Computed values

O vacancy with added H and OH near the interface of HfO2/SiO2 on Si(001), 0.1 Å deep in a-SiO₂ from interface 1 (top (001) surface of Si)
functional: r²SCAN
remark: one site in one model; a lower structure may be missing; not checked against measurements
ΔE of passivation with H₂ and O₂ molecular references at E_F = E_midgap(Si), negative = exothermic: -3.40 eV
passivation reaction energy (negative if exothermic) from H2O (Fermi level at mid-gap of Si): -0.92 eV